Simulation summary

Task: estimate the r2SCAN+rVV10 result for substitutional titanium on the zinc site (Ti_{Zn}) in zinc telluride.
Answer: net atomic charge of Ti from Bader analysis, defect charge state +2 1.53 e, net atomic charge of Ti from Bader analysis, defect charge state +1 1.44 e, net atomic charge of Ti from Bader analysis, defect charge state 0 1.24 e and net atomic charge of Ti from Bader analysis, defect charge state -1 1.04 e

Task: estimate the r²SCAN result for substitutional titanium on the yttrium site (Ti_{Y}) in YAl3N4 (No. 8) (ordered alloy).
Answer: net atomic charge of Ti from Bader analysis, defect charge state +1 2.02 e

Task: estimate the r²SCAN result for Ti on Cu's site in Cu2O (Pn-3m) (remark: this charge state isn't settled).
Answer: net atomic charge of Ti from Bader analysis, defect charge state +1 1.65 e

Task: estimate the r2SCAN+rVV10 result for a top Ti atom (originally bonded to 5 O) carrying 3 HCOO (the surface has 3 H on its O atoms) on clean rutile TiO2(110) surface (in-plane supercell area: 1.15 nm2) (remark: a state may be metastable; sensitive to the slab's thickness).
Answer: Bader atomic charge of Ti 2.36 e, total ligand charge by Bader partitioning -1.99 e, displacement of the Ti atom toward the vacuum 1.64 Å, minimum Ti-surface bond length 1.89 Å and number of remaining Ti–surface bonds 3

Task: estimate the HSE result for free-standing GaS monolayer with an Ti adatom (remark: such sites, shapes and spins missed their lab check).
Answer: Ti Bader charge, charge state -2 1.45 e

Q: What does r²SCAN give for Ti on Zn's site in zinc-blende ZnSe (F-43m)?
A: The net atomic charge of Ti from Bader analysis, defect charge state +2 is 1.73 e, the net atomic charge of Ti from Bader analysis, defect charge state +1 is 1.60 e and the net atomic charge of Ti from Bader analysis, defect charge state 0 is 1.35 e.

Q: What does r²SCAN give for a titanium interstitial (Ti_{i}) in indium nitride?
A: The net atomic charge of Ti from Bader analysis, defect charge state +4 is 1.96 e.

Q: What does HSE give for Ti_W+V_Se defect complex in free-standing 2H-WSe2 single layer (remark: such sites, shapes and spins missed their lab check)?
A: The Ti Bader charge, charge state -1 is 1.55 e, the total spin magnetization for charge state -2 is 0.0 μB, the nearest-neighbor Ti–Se distance in charge state -2 is 2.51 Å and the Ti Bader charge, charge state -2 is 1.54 e.

Q: What does r²SCAN give for a titanium interstitial (Ti_{i}) in HZO (No. 2) (ordered alloy) (remark: this charge state isn't settled)?
A: The net atomic charge of Ti from Bader analysis, defect charge state 0 is 1.33 e.

Task: estimate the r²SCAN result for interstitial Ti in GaAl7N8 (Cm) (an ordered alloy).
Answer: net atomic charge of Ti from Bader analysis, defect charge state +4 1.93 e, net atomic charge of Ti from Bader analysis, defect charge state +3 1.61 e, net atomic charge of Ti from Bader analysis, defect charge state +2 1.24 e, net atomic charge of Ti from Bader analysis, defect charge state 0 1.08 e, net atomic charge of Ti from Bader analysis, defect charge state -1 1.53 e and net atomic charge of Ti from Bader analysis, defect charge state -2 1.47 e

Task: estimate the r²SCAN result for Ti on Y's site in cubic Y2O3 (Ia-3) (on the 8a site with 6 O neighbours at a mean 2.28 Å) (remark: this charge state isn't settled; may be far off, from a poor partition).
Answer: net atomic charge of Ti from Bader analysis, defect charge state -2 2.00 e

Task: estimate the r²SCAN result for substitutional titanium on the tungsten site (Ti_{W}) in tungsten trioxide (No. 14) (remark: this charge state isn't settled).
Answer: net atomic charge of Ti from Bader analysis, defect charge state +2 2.34 e, net atomic charge of Ti from Bader analysis, defect charge state +1 2.34 e and net atomic charge of Ti from Bader analysis, defect charge state -2 2.36 e

Task: estimate the r²SCAN result for substitutional titanium on the yttrium site (Ti_{Y}) in trigonal yttrium oxyfluoride.
Answer: net atomic charge of Ti from Bader analysis, defect charge state +1 2.27 e, net atomic charge of Ti from Bader analysis, defect charge state 0 2.00 e and net atomic charge of Ti from Bader analysis, defect charge state -1 1.61 e

Task: estimate the r²SCAN result for a titanium interstitial (Ti_{i}) in B-tantalum pentoxide (No. 15) (remark: this charge state isn't settled).
Answer: net atomic charge of Ti from Bader analysis, defect charge state +2 1.93 e, net atomic charge of Ti from Bader analysis, defect charge state +1 1.83 e and net atomic charge of Ti from Bader analysis, defect charge state 0 1.74 e

Task: estimate the r2SCAN+rVV10 result for a titanium interstitial (Ti_{i}) in indium antimonide.
Answer: net atomic charge of Ti from Bader analysis, defect charge state +3 1.27 e, net atomic charge of Ti from Bader analysis, defect charge state +2 1.16 e and net atomic charge of Ti from Bader analysis, defect charge state +1 0.99 e

Q: What does r2SCAN+rVV10 give for a titanium interstitial (Ti_{i}) in alpha-tin monoxide?
A: The net atomic charge of Ti from Bader analysis, defect charge state +2 is 1.94 e and the net atomic charge of Ti from Bader analysis, defect charge state +1 is 1.89 e.